First-principles data

1. HfO2(001) (monoclinic, clean surface), Cl atom (bonded to Al, and to Hf of the surface) of intact adsorbed AlMe2Cl, coverage 0.95 per nm²: HSE06 ΔSCF on r2SCAN+rVV10 geometries (remark: its lab check passed, but had no case like this; the surface is metastable, as it has a lower form; a bond of the surface opens) Cl 2p3/2 core ionization energy (relative to the vacuum level of the surface with no adsorbate, calibrated using one experimental peak) 205.01 eV
2. wurtzite AlN, Sn incorporated on the Al sublattice (Sn_{Al}), charge 0, spin 1/2, about Cs symmetry, nucleus: N with 3 Al at 1.89 to 1.91 Å and 1 Sn at 2.10 Å, 2.1 Å from the atom with the most spin: r2SCAN on HSE06 geometries (remark: this charge is never the stable one; in a test radical the isotropic part was over 25% off the all-electron value) isotropic ¹⁴N hfcc 11.9 MHz, nitrogen-14 anisotropic hyperfine parameter (A∥ − a)/2 0.64 MHz
3. 2×1-reconstructed Ge(100) with each dimer atom terminated by one H, reaction Ge-H* + Hf(NEtMe)4 → Ge-NEtMe* + HfH(NEtMe)3 (ligand's swap with surface hydrogen), 1.28 nm² cell: r2SCAN+rVV10 (remark: crowded by its periodic images) ZPE contribution to the surface reaction barrier Ea, referenced to the adsorbed reactant -0.03 eV, ZPE contribution to the saddle-point energy relative to the separated reactants -0.02 eV
4. a-InGaZnO (In:Ga:Zn = 2:1:1), O atom (bonded to 2 In and 1 Ga; 3.75 Å from the defect) at interstitial H (charge -1; as a hydroxyl; nearest metals Zn at 2.6 Å, Ga at 2.7 Å, In at 2.7 Å, In at 2.7 Å and Zn at 3.1 Å): r2SCAN (remark: such values missed their lab check; a learned potential made the glass; it may ionize in a larger cell; metals trap two of the electrons, and in HSE06 such forms are almost never as stable as charge +1) NQCC C_Q for ¹⁷O 4.92 MHz, EFG asymmetry parameter η 0.06